DFT results

34 nm Si with [As] = 4×10²⁰ cm⁻³ on a background of [B] = 5×10¹⁸ cm⁻³ (anneal: 1250 °C, 0.007 s, interstitial multiplier 10) by VASP (LDA) -> R_□ 149 Ω/sq, active surface doping concentration 29.1 10¹⁹ cm⁻³